Calculated properties

## amorphous HfO2 with 6.7 OH per nm², Hf atom (in Cl2HHfO; bonded to O and 2 Cl, and to 2 O of the surface) of the adsorbed product of the step O-HfCl3* + H2O → O-HfCl2(OH)* + HCl (earlier: HfCl4 binds at O-H and loses Cl as HCl), coverage 0.84 per nm²
HSE06 ΔSCF on r²SCAN+rVV10 geometries results
remark: its lab check passed, but had no case like this; one small patch, and a learned potential made the glass; the product may have lower forms; less sure for a transition metal in a compound
core-level Hf 4f7/2 binding-energy shift (relative to the substrate's own line): 0.77 eV

## amorphous In-Ga-Zn-O (In:Ga:Zn = 5:1:3), In atom (bonded to 6 O; 3.02 Å from the defect) at interstitial H (charge +1; as a hydroxyl; nearest metals In at 2.5 Å, In at 2.5 Å, In at 3.0 Å, In at 3.0 Å and In at 3.0 Å)
r2SCAN results
remark: such values missed their lab check, which had only other elements; a learned potential made the glass
quadrupole coupling C_Q of ¹¹⁵In: -138 MHz
field-gradient asymmetry η: 0.58

## the gas-phase reaction Si(CH3)3(NHSi(CH3)3) + SiH3NHSiH3 → Si(CH3)3(N(SiH3)2) + Si(CH3)3(NH2), second reactant: a molecular model of an imide bridge; surface modeled: silicon nitride
transition-state theory with Eckart tunneling on ωB97M-V//ωB97X-D3(BJ) results
remark: not checked against measurements
log10 of the reaction probability per collision (100 °C, high-pressure limit): -27.3
log10 of the reaction probability per collision (200 °C, high-pressure limit): -23.2
log10 of the reaction probability per collision (300 °C, high-pressure limit): -20.5
log10 of the reaction probability per collision (400 °C, high-pressure limit): -18.6

## gas-phase reaction Ta(NtBu)F3 → Ta(NtBu)F2 + F
ωB97M-V//PBE0-D3(BJ) results
bond dissociation enthalpy at 298 K: 621.9 kJ/mol
Gibbs energy of reaction at 298 K and 1 bar: 573 kJ/mol
Gibbs energy of reaction at 500 K and 1 bar: 539 kJ/mol
Gibbs energy of reaction at 700 K and 1 bar: 507 kJ/mol

## HfMo₂ (space group P6₃/mmc, No. 194), r2SCAN-relaxed structure
r²SCAN+SOC results
ballistic conductance per area (across the (0001) plane): 0.404 ×10¹⁵ S/m²
ballistic conductance per area (across the (10-10) plane): 0.496 ×10¹⁵ S/m²
ballistic conductance per area (across the (11-20) plane): 0.501 ×10¹⁵ S/m²
ballistic conductance per area (across the (10-11) plane): 0.503 ×10¹⁵ S/m²

## surface reaction cyclo[CH₂CH₂CH₂CHCH](ads) → cyclo[CH₂CH₂CHCHCH](ads) + H(ads) on Mo(111)
RPBE//rev-vdW-DF2 results
activation barrier from the adsorbed reactant: 0.39 eV
energy of the transition state relative to the gas-phase reactant: -0.08 eV

## the aqueous conversion of [Pb(C2O4)(H2O)2] (distorted seesaw, singlet, ligand bound by 2 carboxyl O) to [Pb(C2O4)(H2O)3] (square pyramidal, singlet, ligand bound by 2 carboxyl O), balanced by liquid water; ligand, in any protonation state: oxalate
ωB97M-V/SMD//B3LYP-D4 with no outer waters results
remark: not checked against measurements
standard Gibbs energy change at 25 °C: 5.2 kJ/mol

## ZrO₂ (polar orthorhombic Pca2₁) doped with Mg on 3.12% of the cation sublattice and charge-balanced by vacancies on 1.56% of O sites, single-domain (111) epitaxial film at -3% in-plane biaxial strain, single Zr₃₁MgO₆₃ SQS, 1 ∥ long axis, 3 ∥ polarization defined relative to the fluorite phase
PBEsol results
remark: not checked against measurements
piezoelectric constant d33,f of a clamped film (along its normal): -5.24 pm/V

## the gas-phase dissociative ionization e⁻ + P2H4 → PH2PH⁺ + H + 2 e⁻, parent molecule: diphosphane
r²SCAN-D4//ωB97X-D3(BJ) results
remark: not checked against measurements
thermochemical threshold energy at 0 K: 11.20 eV

## NbNiB₂ (space group Pnma, No. 62), r2SCAN cell and atomic positions, with c > a > b
r2SCAN results
ballistic conductance per area (across the (001) plane): 0.198 ×10¹⁵ S/m²
ballistic conductance per area (across the (100) plane): 0.435 ×10¹⁵ S/m²
ballistic conductance per area (across the (010) plane): 0.372 ×10¹⁵ S/m²
ballistic conductance per area (across the (110) plane): 0.358 ×10¹⁵ S/m²
ballistic conductance per area (across the (101) plane): 0.376 ×10¹⁵ S/m²
ballistic conductance per area (across the (011) plane): 0.354 ×10¹⁵ S/m²

## AlCl(OH)₂(g) dissociating to AlCl(OH)(g) and OH(g)
PBE0-D3(BJ)//ωB97X-D3(BJ) results
remark: not checked against measurements
bond dissociation energy at 0 K: 5.22 eV

## gas-phase ion-pair formation e⁻ + TeMe(vinyl) → TeMe⁻ + C2H3⁺ + e⁻
ωB97M-V//ωB97X-D3(BJ) results
remark: not checked against measurements
thermochemical threshold energy at 0 K: 9.42 eV

## amorphous Ga₂O₃, O atom (bonded to 3 Ga; 3.14 Å from the defect) at an O vacancy (charge +2; the missing O was bonded to 4 Ga; nearest metals Ga at 1.9 Å, Ga at 2.1 Å, Ga at 2.4 Å, Ga at 2.6 Å and Ga at 3.1 Å)
r2SCAN results
remark: such values missed their lab check; a learned potential made the glass
quadrupole coupling C_Q of ¹⁷O: 5.36 MHz
field-gradient asymmetry η: 0.80

## 2H-tungsten disulphide, Mn interstitial defect
HSE06 results
remark: a lower state may be missing; a further charge may be stable; this method missed its lab check
highest stable charge: 2 e
lowest stable charge: 0.00 e

## clean Si(001)-(2×1) surface, band of the Si-H stretch of SiH bonded to three Si (one mode per cell) at the reacting site after the step NH3(g) → NH2* + H* (at the two atoms of one dimer (bare Si and bare Si)), lateral cell size 2.4 nm²
rev-vdW-DF2 results
remark: the product may have lower forms
mean length of the stretching bonds: 1.506 Å

## an isolated pair of neutral Li and As atoms, lowest electronic state found, relative to the separate atoms
scalar-relativistic CCSD(T) results
remark: not checked against measurements
interaction energy (0.35 Å apart): 573.5 eV
interaction energy (0.4 Å apart): 419.3 eV
interaction energy (0.45 Å apart): 314.1 eV
interaction energy (0.5 Å apart): 237.5 eV
interaction energy (0.6 Å apart): 137.0 eV
interaction energy (0.7 Å apart): 80.98 eV

## bare Co(0001), surface Co atom (bonded to 9 Co, and to Si of the adsorbate; 0.1 Å below the adsorbate-free surface's top heavy atom) beside reacted SiCl4 (split into Cl2Si (on Co) and 2 × Cl (on Co)), coverage 1.19 per nm²
r²SCAN ΔSCF on r²SCAN+rVV10 geometries results
remark: its lab check passed, but had no case like this; its calibration, in a metal, may not carry over; other products may be lower; about the mean of a spin-split line
core-level Co 2p3/2 binding energy (from the Fermi level, calibrated to one measured line): 778.44 eV

## the gas-phase dissociative electron attachment e⁻ + RhClBr → RhBr + Cl⁻
ωB97M-V//ωB97X-D3(BJ) results
remark: not checked against measurements
thermochemical threshold energy at 0 K: -0.61 eV

## second intermediate in the aqueous cleavage of the B-N bond of B(OH)2-NHB(NH2)2 (a cluster model of boron nitride) by water (helped by H3PO4), 3 further explicit waters, etchant at 1 mol/L, associative path; at this point: adduct
ωB97M-V/SMD//B3LYP-D4 results
B-N Wiberg bond order (bond to the leaving group): 0.61
intrinsic atomic orbital charge on the central B: 0.88 e
intrinsic atomic orbital charge on the leaving N: -0.72 e

## TiN (titanium mononitride) (space group Fm3̄m, No. 225), surface step with line direction [010] on the (100) plane, one atomic layer in height, derived from (201) without reconstruction, steps separated by terraces of width 4.2 Å
r²SCAN+rVV10 on rescaled PBEsol geometries results
remark: rough, as it depends on the slab's thickness; such dipoles came out smaller than the few measured ones
step dipole moment per period (positive if it lowers the work function): -0.035 D

## gas-phase electron-impact dissociative ionization RuBr₂(CO)₃ + e⁻ → Br⁺ + RuBr(CO)₃ + 2e⁻
ωB97M-V//ωB97X-D3(BJ) results
remark: not checked against measurements
thermochemical threshold energy at 0 K: 14.02 eV

## a Si dangling bond (backed by two N and one O) near the interface of Si4O5N2 on Si(001), 1.9 Å into the amorphous Si4O5N2 from interface 1, total charge 0, reaction: Si-H + NH3 → Si-NH2 + H2
HISS results
remark: one path at one site in one model; a route with other bond changes is lower; an end point may not be fully relaxed; more than one step, with one saddle converged; not checked against measurements
energy of the transition state relative to the neutral passivated site alone and NH3 in the gas: 2.45 eV

## amorphous In-Ga-Zn-O (In:Ga:Zn = 1:3:6), O atom (bonded to 2 Ga and 1 Zn; 2.66 Å from the defect) at an O vacancy (charge 0; the missing O was bonded to 2 Ga and 1 Zn; nearest metals Ga at 1.3 Å, Ga at 1.3 Å, Zn at 3.0 Å, Zn at 3.0 Å and Zn at 3.5 Å)
LAK on r²SCAN geometries results
remark: such values missed their lab check; a learned potential made the glass; includes a lasting rearrangement of the glass
quadrupole coupling C_Q of ¹⁷O: 5.18 MHz

## an antiparallel bilayer of PtS2 on HfS2 midway between AbC AcB and AbC BaC stacking, sites lettered from the bottom, anions in capitals, strained to a common lattice
LDA results
remark: not checked against measurements
energy relative to AbC AcB stacking: 22.73 meV per unit cell
interlayer spacing between the facing atomic planes: 2.935 Å
electrostatic potential step (vacuum above minus below): -71.6 mV